First-principles data

Within B3LYP-D4/C-PCM, the GaCl$_2$(H$_2$O)-PH$_2$ GaP cluster at the second transition state of aqueous H$_2$O$_2$ oxidation of its Ga-P bond (3 further explicit waters, etchant at 1 mol/L, multistep oxidation; at this point: Ga-O forms and 3 H transfers) is found to have a Ga-P distance (bond to the leaving group) of 2.489 Å, a magnitude of the imaginary frequency of 618 cm-1, a Ga-O distance (forming bond) of 2.044 Å and an angle between the forming bond and the bond to the leaving group of 81 degrees.